First-principles data

r²SCAN+SOC gives Sr2YAgS4 in P2/m a theoretical Eg (direct) of 1.765 eV.